Formula & Space group & System & Functional & Computed bandgap [eV] \\
\hline
tetragonal Ca3Mg2Al(110) surface & P4/mmm, No. 123 & 5.4 Å thick layer & mTASK & 0.00 \\